{"compound": "SrHg2Bi2", "space_group": "I41/amd", "system": "temperature: 300", "method": "Boltzmann equation in PET-MAD, on a structure that the potential relaxed and DFT didn't", "off-diagonal fraction κOD/κL at 300 K (phonon Boltzmann transport, MLFF) [%]": 14.88, "MLIP-BTE ratio of four-phonon to total scattering for heat-conducting modes at T = 300 K [%]": 21.1, "MLIP-BTE mean free path Λ50 at 50% thermal conductivity accumulation at 300 K [nm]": 5.2, "phonon thermal conductivity along a at 300 K from the BTE with MLIP force constants [W/m-K]": 0.83, "bb component of the lattice thermal conductivity tensor at 300 K (BTE with MLIP force constants) [W/m-K]": 0.83, "c-axis lattice thermal conductivity at 300 K from the Boltzmann transport equation with a machine-learned potential [W/m-K]": 0.29}
{"compound": "InSnSe3", "space_group": "R-3", "method": "HSE", "theoretical band gap [eV]": 0.72}
{"compound": "V5P3N", "space_group": "P63/mcm", "method": "r²SCAN", "average volume per atom [Å³ per atom]": 11.4}
{"compound": "TeS2", "space_group": "R-3m", "method": "HSE06, on the structure from r2SCAN+D4, of the electrons alone, at long wavelengths", "Δn (HSE06)": 1.707, "n_HSE06": 3.694}
{"compound": "TlLa2NbMo2O12", "space_group": "P-1", "method": "r²SCAN", "incompressibility [GPa]": 52}
{"compound": "ZnAlBS4", "space_group": "I-4", "method": "DD-r2SCANH with spin-orbit coupling", "theoretical band gap [eV]": 4.65}
{"compound": "ScIn(BO3)2", "space_group": "R-3", "method": "r²SCAN", "average volume per atom [Å³ per atom]": 10.2}
{"compound": "LuCuO2", "space_group": "P63/mmc", "method": "r2SCAN, from the elastic constants", "polycrystalline longitudinal sound velocity [km s⁻¹]": 4.93, "polycrystalline transverse sound velocity [km s⁻¹]": 2.26, "ΘD (elastic) [K]": 299}